First-principles data

| crystal | case | method | remark | result |
|---|---|---|---|---|
| OH-terminated α-cristobalite SiO2(101) with 4.9 single Si-OH groups per nm² | band of the rock of CH2 bonded to two C (the 4th highest in wavenumber of 5 such; one mode per cell) at the reacting site after the step O-H* + Ir(EtCp)(cod) → O-Ir(cod)* + EtCpH (cod = 1,5-cyclooctadiene), lateral cell size 1.6 nm² | PBEsol | not checked against measurements; another conformer than in r2SCAN+rVV10; the product may have lower forms; rough, from few k-points | infrared intensity (per cell, summed over both in-plane directions) 2.8 km/mol |
| an O vacancy near the interface of Al2O3 on As-terminated GaAs(001) | 4.0 Å into the amorphous Al2O3 from interface 1, the upper As-terminated (001) face of GaAs against Al2O3, at a site bonded to 3 Al | HSE06 | one site in one model; one charge is only metastable; not converged with the cell's size; this method missed its lab check | transition level above valence band of GaAs (+1/0) -0.35 eV; transition level below conduction band of GaAs (+1/0) 1.60 eV; transition level above valence band of amorphous Al2O3 (+1/0) 3.57 eV; transition level below conduction band of amorphous Al2O3 (+1/0) 1.87 eV |